{"formula": "Zr3Rh", "sg": "I-42m, No. 121", "xc": "r²SCAN", "volume per atom [Å³/atom]": 21}
{"formula": "Li3CoFe2O6", "sg": "C2/m, No. 12", "xc": "r²SCAN", "volume per atom [Å³/atom]": 9}